formula & case & theory & Bader charge of the reacting O atom at the transition state [e] & Bader charge of the reacting H atom at the transition state [e] & Bader charge of the reacting Mn atom at the transition state [e] \\
\hline
α-cristobalite SiO$_{2}$(101) with 4.9 single Si-OH groups per nm² & reaction O-H* + Mn(iPr-amd)2 → O-Mn(iPr-amd)* + HiPr-amd (first ligand exchange; iPr-amd = N,N'-diisopropylacetamidinato), 1.63 nm² cell & r2SCAN+rVV10 & -1.53 & 0.58 & 1.44 \\